Calculated properties

When the (11-20) surface of Co3Al4 [R3m] (5.4 Å film) is calculated with HSE06 hybrid DFT (remark: doubtful), the work function is 4.12 eV. We ran MACE-MPA-0 (machine-learned potential) on Sc$_{4}$In$_{4}$Te$_{3}$Se$_{5}$ [Cm, #8] and found that its volume is 28.0 Å³ per atom. When a neutral As-on-Sb antisite in InGa3As2Sb2 [Cmm2] (32-atom cell) is calculated with HSE06 hybrid DFT, the calculated widest gap near the Fermi level is 0.278 eV and the calculated gap between filled and empty levels is 0.278 eV. When a (100) slab of ScPtIn$_{2}$ [I4/mmm, #139] (11.2 Å film) is calculated with HSE06 hybrid DFT, the work function is 3.99 eV. When a (11$\bar{2}$0) slab of Hg$_{2}$ZnSe$_{3}$ [P3m1, #156] (8.4 Å film) is calculated with PET-MAD-S 1.6 (machine-learned potential), the surface energy is 0.23 J/m². We ran r2SCAN+D3(BJ) on the (11-20) surface of AcCuTeO6 [P312] (7.8 Å film) and found that its largest spin moment on one atom is 0.671 μB. We ran r2SCAN meta-GGA on Mg$_{2}$LaZn$_{2}$Sn$_{2}$ [R$\bar{3}$m, #166] and found that its volume is 22.9 Å³ per atom. When YPd$_{2}$Al [P6$_{3}$/mmc, #194] is calculated with DFT-LDA, the density of states within about 0.4 eV of the Fermi level is 0.540 states/eV per atom. We ran SOGGA on the (110) surface of WMnFeAl [F-43m] (8.2 Å film) and found that its density of states within about 0.2 eV of the Fermi level is 0.820 states/eV per atom, its spin polarisation near the Fermi level is -32.45 % and its largest spin moment on one atom is 2.464 μB. We ran r2SCAN+rVV10 on Zr$_{2}$CoSi$_{2}$ [C2/m, #12] and found that its volume is 15.8 Å³ per atom. When Rb2NaRuF6 [Fm-3m] is calculated with r2SCAN+D3(BJ), the volume is 15.1 Å³ per atom. We ran r2SCAN meta-GGA on a (010) slab of OsBiSe [P2$_{1}$/c, #14] (16.0 Å film) and found that its surface energy is 0.98 J/m². When the (11-20) surface of CaRuO3 [R-3c] (11.0 Å film) is calculated with HSE12, the net moment is 0.40 μB per atom. We ran HSE06 hybrid DFT on the point defect Sn$_{\mathrm{As}}$ in ScAsO$_{3}$ [R3m, #160] (1 in 7) and found that its calculated widest gap near the Fermi level is 3.199 eV, its calculated gap between filled and empty levels is 1.800 eV, its net spin moment of the cell is 1 μB and its largest spin moment on one atom is 0.418 μB. When the point defect Ag$_{\mathrm{Zn}}$ (next to 1 Al, 8 Au and 5 Zn) in Au$_{5}$Zn$_{4}$Al [P4/mmm, #123] (1 in 16) is calculated with r2SCAN+rVV10, the density of states within about 0.4 eV of the Fermi level is 0.216 states/eV per atom. We ran DFT (PBEsol) on the point defect W$_{\mathrm{Re}}$ in NaReF$_{6}$ [Fm$\bar{3}$m, #225] (1 in 4) and found that its density of states within about 0.4 eV of the Fermi level is 0.548 states/eV per atom, its spin polarisation near the Fermi level is 86.21 %, its net spin moment of the cell is 7 μB and its largest spin moment on one atom is 1.155 μB. When the point defect V$_{\mathrm{Ge}}^{×}$ (site 1 of 7) in Ge$_{7}$Si$_{5}$ [Pm, #6] (24-atom cell, Ge-rich) is calculated with r2SCAN meta-GGA, the defect formation energy is 3.10 eV. When the point defect Ga$_{\mathrm{Hg}}$ in HgGeTe [P3m1, #156] (16.7% Ga) is calculated with r2SCAN+rVV10, the density of states within about 0.4 eV of the Fermi level is 0.311 states/eV per atom. We ran HSE06 hybrid DFT on Cs$_{2}$Hg$_{3}$Sn$_{2}$S$_{8}$ [P$\bar{1}$, #2] and found that its energy of formation is -0.63 eV per atom. We ran optB88-vdW on a (110) slab of TaW$_{4}$Ir$_{5}$ [P4/mmm, #123] (3.9 Å film) and found that its work function is 4.37 eV. When the (110) surface of Y4AgZn [P4/mmm] (12.5 Å film) is calculated with HSE06 hybrid DFT, the density of states within about 0.2 eV of the Fermi level is 0.953 states/eV per atom. When CrCoNi2 [P4/mmm] is calculated with DFT (PBEsol) (remark: doubtful), the volume is 10.5 Å³ per atom. We ran r2SCAN meta-GGA on La$_{2}$YP$_{2}$ [P4/mbm, #127] and found that its energy of formation is -1.44 eV per atom. We ran v2-sregTM on HfS2Cl2 [C2/m] and found that its median energy of the optical transitions is 6.765 eV.